Calculated properties

| crystal | symmetry | functional | calculated energy band gap [eV] |
|---|---|---|---|
| Cs₃MoO₈ | I-42m, #121 | HSE06 | 3.40 |